DFT results

formula & system & method & remark & result \\
\hline
bare InP(110) surface & O atom (bonded to P and 2 In of the surface) of reacted O3 (split into 3 × O (on In and P)), surface coverage 0.68 nm⁻² & PBEsol ΔSCF on r2SCAN+rVV10 geometries & not checked against measurements; other products may be lower & O 1s BE shift (reference: O attached to O in O3 vapor) -6.02 eV \\
aqueous conversion of [Cu(NO2)(H2O)3] (roughly tetrahedral, singlet, ligand bound by 1 N) to [Cu(NO2)(H2O)] (linear, singlet, ligand bound by 1 N) & balanced by liquid water; ligand, in any protonation state: nitrite & r2SCAN-D4/SMD//B3LYP-D4 with no outer waters & not checked against measurements & ΔG⦵ at 25 °C 6.2 kJ mol⁻¹ \\